HSE06 run on MgZn7Se8 in F-43m, #216, phosphorus incorporated on the selenium sublattice, ordered alloy, 16e site, first shell of 3 Zn and 1 Mg atoms, mean neighbour distance 2.47 Å finished: minimum P–Zn interatomic distance in charge state +1 = 2.34 Å, P dopant offset from the lattice site at q = +1 = 0.83 Å, minimum P–Zn interatomic distance in charge state 0 = 2.33 Å, P dopant offset from the lattice site at q = 0 = 0.16 Å